DFT results

We ran r²SCAN on an O atom (bonded to 2 In and 1 Ga; 3.87 Å from the defect) at an O vacancy (charge +2; the missing O was bonded to 3 In; nearest metals In at 2.1 Å, In at 2.2 Å, In at 2.2 Å, Zn at 3.0 Å and In at 3.2 Å) in amorphous InGaZnO₄ (remark: such values missed their lab check; a learned potential made the glass) and found that its quadrupole coupling C_Q of ¹⁷O is 5.67 MHz and its field-gradient asymmetry η is 0.49.